Simulation summary

CuTe, Se substituting for Te in a sheet, 1 in 16 by r2SCAN+D4 (remark: doubtful) → work function 4.78 eV
Sc₂BC₂, (110) thin film, about 9 Å thick, with Li for the outermost Sc by PBEsol → work function 4.81 eV